Simulation summary

DFT-PBEsol gives the band of the O-H stretch of hydrogen-bonded OH bonded to Si (the lower in wavenumber of 2 such; one mode per cell) at the reacting site after the step O-H* + O-Hf(OH)3* → (O)2Hf(OH)2* + H2O (earlier: HfCl4 binds at O-H and loses Cl as HCl, then H2O replaces the grafted group's Cl with OH, releasing HCl (three times)) on a-SiO2 with 4.1 surface OH sites per nm² (1.5 nm² cell) (remark: not checked against measurements; one small patch, and a learned potential made the glass; the product may have lower forms) an IR intensity per cell from the dynamic dipole normal to the surface of 340 km/mol.